r2SCAN predicts that Mo3V3B4 (space group Amm2, orthorhombic) has a cell volume per atom of 10.5 Å³ per atom.